dehydrated amorphous SiO2 with 1.4 free OH groups per nm² and strained, exposed Si atoms, reaction [C6H6N]* + Ru(tmm)(CO)3 → [C6H6N]Ru(tmm)(CO)2* + CO (Ru(tmm)(CO)3 = tricarbonyl(trimethylenemethane)ruthenium) at a full inhibitor layer of aniline (bound by aniline → C6H6N* + H*; 1.4 per nm²), lateral cell area 1.45 nm², under 10 Pa of gas by transition-state theory on optB88-vdW//r²SCAN+rVV10 (remark: not checked against measurements; an unconfirmed saddle; one patch of a glass that a learned potential made; the slab has a lower form; with estimated vibrations) → lg(r_net / s⁻¹) per site, competing pathways excluded, T = 150 °C -12.8, lg(r_net / s⁻¹) per site, competing pathways excluded, T = 250 °C -10.6, lg(r_net / s⁻¹) per site, competing pathways excluded, T = 350 °C -9.1